Simulation summary

tetragonal MoSrS4 (space group I41/a) | DFT-PBE (remark: doubtful: it includes the strain energy of another functional's geometry) | formation energy per atom: -1.07 eV atom⁻¹
trigonal MoNbTa (space group P3m1) | DFT-PBEsol | formation energy per atom: -0.08 eV atom⁻¹
rhombohedral NbZrC (space group R3m) | optB88-vdW (remark: doubtful: it includes the strain energy of another functional's geometry) | formation energy per atom: -0.60 eV atom⁻¹
tetragonal AlCoRhNb (space group P4mm) | DFT-PBE | formation energy per atom: -0.55 eV atom⁻¹
tetragonal Al3GaP2As2 (space group P-4m2) | PET-OMat-S (machine-learned potential) | formation energy per atom: -0.50 eV atom⁻¹
tetragonal WGeSi (space group P4/nmm) | DFT-PBE (remark: doubtful: it includes the strain energy of another functional's geometry) | formation energy per atom: -0.11 eV atom⁻¹
NaCl-type ZnSe | DFT (LDA) | formation energy per atom: -0.42 eV atom⁻¹; vs measured: ZnSe (F-43m): formation enthalpy = -163 kJ/mol (298 K)
rhombohedral CaPtO2 (space group R-3m) | DFT-PBE (remark: doubtful: it includes the strain energy of another functional's geometry) | formation energy per atom: -1.43 eV atom⁻¹